r2SCAN+U+rVV10 run on YMO (YMnO₃) (P2₁/m) finished: volumetric mass density = 5.74 g/cm3, energy relative to the most stable decomposition products = 46 meV per atom [experiment: YMnO3 (hexagonal, P63cm): density = 5.14 g/cm³ (single crystal)]
r²SCAN run on AlCuNi₄Mn₂ (I4/mmm) finished: volumetric mass density = 7.68 g/cm3, cohesion energy = 4.37 eV/atom, total density of states (TDOS) at E_F = 0.241 per eV per atom
r²SCAN run on LiMnAs (P4/nmm) finished: volumetric mass density = 4.74 g/cm3, cohesion energy = 3.15 eV/atom, total density of states (TDOS) at E_F = 0.113 per eV per atom [experiment: density = 4.02 g/cm³ (LiMnP type, measured density)]
r²SCAN run on Mo₂Sr₃O₅N₂ (I4/mmm) finished: volumetric mass density = 5.68 g/cm3, energy relative to the most stable decomposition products = 52 meV per atom, cohesion energy = 5.55 eV/atom, total density of states (TDOS) at E_F = 0.28 per eV per atom
r2SCAN+rVV10 run on BiLiO₂ (C2/c) finished: volumetric mass density = 6.99 g/cm3, energy relative to the most stable decomposition products = 65 meV per atom, cohesion energy = 4.02 eV/atom
GGA-PBE run on hafnium dioxide (HfO₂) (I4/mmm) finished: volumetric mass density = 11.88 g/cm3, energy relative to the most stable decomposition products = 979 meV per atom, cohesion energy = 6.71 eV/atom, total density of states (TDOS) at E_F = 0.27 per eV per atom [experiment: HfO2 (phase not stated): density = 10.108 g/cm³ (X-ray diffraction), cohesive energy = 7.815 eV per atom (heats of formation)]
r2SCAN+D4 run on Sb₂Te₂Se (R3m) finished: volumetric mass density = 6.19 g/cm3, energy relative to the most stable decomposition products = 30 meV per atom
r²SCAN run on ordered Rb₀.₅Li₀.₅LuTe₂ (R3̄m) finished: volumetric mass density = 6.18 g/cm3, energy relative to the most stable decomposition products = -10 meV per atom, cohesion energy = 4.02 eV/atom
r²SCAN run on TiCu₂Cs₂Se₄ (P4₂/mcm) finished: volumetric mass density = 5.05 g/cm3, energy relative to the most stable decomposition products = -54 meV per atom, cohesion energy = 3.80 eV/atom
r²SCAN run on ordered CoAs₁.₅P₁.₅ (R3̄) finished: volumetric mass density = 5.76 g/cm3, energy relative to the most stable decomposition products = 36 meV per atom, cohesion energy = 3.89 eV/atom
r²SCAN run on Ba₁₁Sb₄Se₅ (C2/m) finished: volumetric mass density = 4.70 g/cm3, energy relative to the most stable decomposition products = 55 meV per atom, cohesion energy = 4.05 eV/atom
r²SCAN run on iridarsenite (IrAs2) (P21/c) finished: volumetric mass density = 10.73 g/cm3, energy relative to the most stable decomposition products = -115 meV per atom, cohesion energy = 4.84 eV/atom [experiment: density = 10.92 g/cm³ (iridarsenite)]
r²SCAN run on NaO2 (Immm) finished: volumetric mass density = 2.38 g/cm3, energy relative to the most stable decomposition products = 8 meV per atom, cohesion energy = 3.10 eV/atom [experiment: NaO2 (Fm-3m): density = 2.21 g/cm³]
r²SCAN run on RhAsSe (P213) finished: volumetric mass density = 8.02 g/cm3, cohesion energy = 4.28 eV/atom [experiment: RhAsSe (pyrite-type derivative): density = 8.16 g/cm³ (298 K, X-ray density)]
r²SCAN run on GaMo₂ZrC₂ (P6₃/mmc) finished: volumetric mass density = 8.00 g/cm3, energy relative to the most stable decomposition products = 11 meV per atom, cohesion energy = 6.27 eV/atom, total density of states (TDOS) at E_F = 0.46 per eV per atom
r²SCAN run on Sr2NiCoO6 (C2/m) finished: volumetric mass density = 5.64 g/cm3, energy relative to the most stable decomposition products = 54 meV per atom, cohesion energy = 4.94 eV/atom
GGA-PBE run on CrLiNaO₄ (Cmcm) finished: volumetric mass density = 2.65 g/cm3, energy relative to the most stable decomposition products = 17 meV per atom, cohesion energy = 4.76 eV/atom
GGA-PBE run on ammonium chloride (NH₄Cl) (P4/nmm) finished: volumetric mass density = 1.33 g/cm3, cohesion energy = 3.25 eV/atom [experiment: NH4Cl (solid, Pm-3m): density = 1.54 g/cm³ (288 to 298 K), cohesive energy = 1779.4 kJ/mol (enthalpy of atomisation at 298 K)]
r²SCAN run on NaLiCl2 (I-42d) finished: volumetric mass density = 1.72 g/cm3, cohesion energy = 3.33 eV/atom
GGA-PBE run on HfPt4Cu (P4/mmm) finished: volumetric mass density = 18.16 g/cm3, energy relative to the most stable decomposition products = 6 meV per atom, cohesion energy = 6.11 eV/atom, total density of states (TDOS) at E_F = 0.57 per eV per atom
r2SCAN+rVV10 run on orthorhombic perovskite copper(II) selenite finished: volumetric mass density = 5.53 g/cm3, energy relative to the most stable decomposition products = -10 meV per atom, cohesion energy = 3.90 eV/atom
r2SCAN+U run on BaMoF6 (Fm-3m) finished: volumetric mass density = 3.04 g/cm3, energy relative to the most stable decomposition products = 59 meV per atom
r²SCAN run on TlCsF₃ (Fm3̄m) finished: volumetric mass density = 5.96 g/cm3, energy relative to the most stable decomposition products = -15 meV per atom, cohesion energy = 3.52 eV/atom
GGA-PBE run on strontium digallide (SrGa₂) (P6/mmm) finished: volumetric mass density = 4.77 g/cm3, energy relative to the most stable decomposition products = -27 meV per atom, cohesion energy = 2.79 eV/atom, total density of states (TDOS) at E_F = 0.45 per eV per atom